Calculated properties

Within AM05, the (11-20) surface of hexagonal Pt2SnBi (space group P-6m2) (8.5 Å thick film) (remark: doubtful) is found to have a near-Fermi-level density of states (DOS, window half-width ≈ 0.2 eV) of 0.519 states/eV per atom. Within PBEsol+SOC, the (001) surface of FePd3Cu (space group Cmcm) (3.9 Å film) is found to have a near-Fermi-level density of states (DOS, window half-width ≈ 0.2 eV) of 0.946 states/eV per atom, a largest atomic spin magnetic moment of 3.263 μB and a magnitude of the largest atomic orbital magnetic moment of 0.068 μB. Within HSE06, the (110) surface of tetragonal ZrCd (space group P4/nmm) (6.5 Å thick film) is found to have a near-Fermi-level density of states (DOS, window half-width ≈ 0.2 eV) of 1.028 states/eV per atom. Within HISS+SOC, cubic ScAuZnIn (space group F-43m) (remark: doubtful) is found to have a near-Fermi-level density of states (DOS, window half-width ≈ 0.2 eV) of 0.260 states/eV per atom and a mean carrier speed at the Fermi energy of 9.586 10⁵ m/s. tetragonal Cu8Ge (space group I4/mmm) was studied in mBEEF, where its near-Fermi-level density of states (DOS, window half-width ≈ 0.2 eV) equals 0.275 states/eV per atom. A (10-10) film of Cu2Al (~11 Å slab cut parallel to {211} of the cubic parent structure, with In occupying the outermost Al sites) was studied in r2SCAN, where its near-Fermi-level density of states (DOS, window half-width ≈ 0.2 eV) equals 0.301 states/eV per atom. Within MS0, the (100) surface of LaCoPO (space group P4/nmm) (9.7 Å film) is found to have a near-Fermi-level density of states (DOS, window half-width ≈ 0.2 eV) of 0.160 states/eV per atom, a spin polarisation of the electronic states near the Fermi level of 0.67 % and a largest atomic spin magnetic moment of 0.615 μB. Within r2SCAN, the (100) surface of MoCoNi2 (space group I4/mmm) (5.2 Å film) is found to have a near-Fermi-level density of states (DOS, window half-width ≈ 0.2 eV) of 0.894 states/eV per atom, a spin polarisation of the electronic states near the Fermi level of -5.11 % and a largest atomic spin magnetic moment of 1.996 μB. Within PBEsol, the (001) surface of monoclinic Ta3GeSi5 (space group C2) (13.2 Å thick film) is found to have a near-Fermi-level density of states (DOS, window half-width ≈ 0.2 eV) of 0.643 states/eV per atom. A (101) film of FeAu4 (about 8 Å thick ({551} on the underlying cubic axes), with Ag for the outermost Au) was studied in LDA, where its near-Fermi-level density of states (DOS, window half-width ≈ 0.2 eV) equals 0.670 states/eV per atom, its spin polarisation of the electronic states near the Fermi level equals -47.14 % and its largest atomic spin magnetic moment equals 2.955 μB. The (110) surface of tetragonal ZrTaIr2 (space group P4/mmm) (6.3 Å thick film) was studied in r²SCAN+SOC, where its near-Fermi-level density of states (DOS, window half-width ≈ 0.2 eV) equals 0.857 states/eV per atom. Within r2SCAN, the (001) surface of tetragonal PtPd4Cu4 (space group I4/mmm) (7.4 Å thick film) (remark: doubtful) is found to have a near-Fermi-level density of states (DOS, window half-width ≈ 0.2 eV) of 0.729 states/eV per atom.